First-principles data

Au3Ge2Sb2 [C2/m] by r²SCAN -> colour parameter L* 86, CIE 1976 a* coordinate 0.00, CIELAB yellow-blue coordinate b* 2, chroma C* 2